Computed values

Crystal; Space group; Method; Result
Cu1 Ga8 Zn2; P4/mmm; DFT-r2SCAN; "number of electrons in occupied 4p states per Ga atom 2.1; normalized first moment of the occupied Ga 4p projected density of states about EF -4.37 eV"
Ga2 Sn1 Zn2; I4/mmm; DFT-r2SCAN; "absorption cross section per particle volume (C_abs/V) for a small sphere immersed in water, 400 to 700 nm 4.3 μm²/μm³; absorption cross section per particle volume (C_abs/V) for a small sphere immersed in water, 700 to 1350 nm 1.4 μm²/μm³"
Ga3 Mn1 Sc3; C2/m; DFT-r2SCAN; "elastic stiffness constant C44 70.4 GPa; elastic stiffness constant C55 53.3 GPa; elastic stiffness constant C66 59.8 GPa; elastic stiffness constant C15 3.3 GPa; elastic stiffness constant C25 -1.4 GPa; elastic stiffness constant C35 4.9 GPa"
Al1 B3 F2 O6 Sr1; P21/c; DFT-r2SCAN; "number of electrons in occupied 2p states per F atom 5.7; F 2p-band center vs. VBM (occupied states) -2.33 eV"